Computed values

Compound  Space group  Case  Theory  Remark  Result
FeLiPO4  Cmcm, no. 63  Cr atom occupying a Fe lattice site, on 1 of 4 sublattice sites  WC  doubtful: the moment doesn't fit the electron count, so bands are partly filled on this k-mesh  net spin moment of the cell 15.66 μB; largest spin moment on one atom 3.607 μB
wurtz-stannite GaCd2AgS4  -  Pt atom occupying an Ag lattice site, on 1 of 4 sublattice sites  r²SCAN+rVV10  -  net spin moment of the cell 1 μB; largest spin moment on one atom 0.501 μB
2H-WTe2  P6_3/mmc, no. 194  Sc atom occupying a W lattice site, on 1 of 8 sublattice sites  r²SCAN+rVV10  doubtful  net spin moment of the cell 0.333 μB; largest spin moment on one atom 0.084 μB
FeCl3  P1, no. 1  S atom occupying a Cl lattice site (site 3 of 6), on 1 of 24 sublattice sites  r²SCAN+D3(BJ)  -  net spin moment of the cell 1 μB; largest spin moment on one atom 3.796 μB
Au14MnGe  Amm2, no. 38  neutral Au vacancy (site 4 of 7), simulation box of 32 atoms  HISS  doubtful  net spin moment of the cell 8.884 μB
AuLaBaTe3  Cmcm, no. 63  Mn atom occupying an Au lattice site, on 1 of 6 sublattice sites  r2SCAN  doubtful: the moment doesn't fit the electron count, so bands are partly filled on this k-mesh  net spin moment of the cell 4.994 μB; largest spin moment on one atom 4.367 μB
TiGeO4  P2/c, no. 13  Sb atom occupying a Ti lattice site, on 1 of 4 sublattice sites  r2SCAN  doubtful  net spin moment of the cell 0.581 μB; largest spin moment on one atom 0.196 μB
URb2O4  I4/mmm, no. 139  neutral U vacancy, simulation box of 35 atoms  PBEsol  -  net spin moment of the cell 5.991 μB; largest spin moment on one atom 0.843 μB
Zn2CdMg3O6  C222, no. 21  neutral interstitial F atom, simulation box of 24 atoms  PBEsol  -  net spin moment of the cell 0.992 μB; largest spin moment on one atom 0.151 μB
ZnCu2SiS4  Pmn2_1, no. 31  Ni atom occupying a Cu lattice site, on 1 of 8 sublattice sites  r²SCAN+rVV10  -  net spin moment of the cell 1 μB; largest spin moment on one atom 0.842 μB
Na2AgTlCl6  R3  Cd substituting for Tl, 1 in 4  PBEsol  doubtful  net spin moment of the cell 0.235 μB; largest spin moment on one atom 0.031 μB
InGaSe2  P3m1  Br substituting for Se (site 4 of 4), 1 in 16  r²SCAN+rVV10  doubtful: the moment doesn't fit the electron count, so bands are partly filled on this k-mesh  net spin moment of the cell 0.556 μB; largest spin moment on one atom 0.046 μB
Al2ZnSe4  P-42m, no. 111  neutral Al vacancy, simulation box of 56 atoms  LDA  -  net spin moment of the cell 1 μB; largest spin moment on one atom 0.437 μB
BaC2  C2/c, no. 15  Cs atom occupying a Ba lattice site, 12.5% Cs doping  r2SCAN  -  net spin moment of the cell 1 μB; largest spin moment on one atom 0.032 μB
ThNa2As2  P-3m1, no. 164  neutral As vacancy, simulation box of 45 atoms  TASK  -  net spin moment of the cell 0.990 μB; largest spin moment on one atom 0.067 μB
Al5P2As2Sb  Cm  Sn substituting for Al (next to 1 As and 3 P), 1 in 15  r2SCAN  doubtful  net spin moment of the cell 0.251 μB; largest spin moment on one atom 0.043 μB